DFT results

With GFN1-xTB (tight binding), we obtain for WSSe (P3̄m1, No. 164) a volume of 17.9 Å³ per atom.
With GGA-PBEsol, we obtain for CdMg3Te4 (Cm) a mean electron mass of 0.15 electron masses.
With GGA-PBEsol, we obtain for PbSiC₂ (P3m1, No. 156) a lowest optical phonon at the zone centre (negative if imaginary) of 136.1 cm⁻¹.
Calculations on NbZrO4 (Pc) with GGA-PBE yield a density of 5.970 g/cm³, a mean distance to the nearest neighbour of 2.077 Å, a lattice constant a of 5.129 Å, a lattice constant b of 5.154 Å, a lattice constant c of 5.335 Å and a β of the conventional cell of 101.8 °.
Calculations on CdHgBiCl (P3m1) (at 0.5 GPa) with GGA-PBE yield a lattice constant a of 4.926 Å, a lattice constant c of 7.008 Å, a density of 6.285 g/cm³ and a mean distance to the nearest neighbour of 2.766 Å.
With GGA-PBE, we obtain for Co₂Cu₃ (R3̄m, No. 166) (-0.5% biaxial strain in the (0001) plane) a net moment of 0.63 μB per atom.
Calculations on RbCr₈O₁₆ (P1̄, No. 2) with r²SCAN yield a net moment of 0.68 μB per atom.
With GGA-PBEsol, we obtain for Cs₃Ca₂Cl₇ (I4/mmm, No. 139) a density of 3.061 g/cm³, a mean distance to the nearest neighbour of 2.884 Å, a lattice constant a of 5.345 Å, a lattice constant c of 27.62 Å and a mean distance from the Cs site to its first shell of neighbours of 3.702 Å.
Calculations on a freestanding sheet of HfSTe (+1% biaxial strain in its plane) with WC (remark: without LO-TO splitting) yield a top optical phonon of 288 cm⁻¹.
Calculations on Cs₂SnBr₄Cl₂ (I4/mmm, No. 139) with HSE yield a calculated smallest direct gap of 2.575 eV.
With PBE+U, we obtain for Gd₂Au₂Pb (P4/mbm, No. 127) a volume of 25.2 Å³ per atom.
With PET-OMAD-S (machine-learned potential), we obtain for 39R-carborundum (R3m, No. 160) (+4.5% biaxial strain in the (0001) plane, other dimensions held) an energy relative to the unstrained cell of 68.74 meV/atom and a mean in-plane stress, positive in tension of 21.41 GPa.
With LDA, we obtain for a freestanding sheet of MoTe₂ (molybdenum(IV) telluride) (+1.5% uniaxial strain in its plane, at right angles to a shortest lattice vector) an ionization potential of 5.15 eV.
Calculations on tetragonal caesium superoxide (-1% biaxial strain in the (001) plane) with AM05 yield a density of states within about 0.2 eV of the Fermi level of 2.294 states/eV per atom, a mean Fermi velocity of 0.940 10⁵ m/s, an energy relative to the unstrained cell of 1.099 meV/atom and a mean in-plane stress, positive in tension of -0.477 GPa.
Calculations on ordered Mg₀.₂Zn₀.₈S₀.₆Se₀.₄ (R3m, No. 160) with vdW-DF-cx yield an elastic Debye temperature of 286.0 K.
With GFN1-xTB (tight binding), we obtain for PbSe (lead monoselenide) (Cmcm, No. 63) (+2.4% uniaxial strain along [100]) (remark: doubtful: it relaxed to a cell whose proportions differ from the given one's by over 8%) an energy relative to the unstrained cell of 2.910 meV/atom and a uniaxial stress, positive in tension of 1.548 GPa.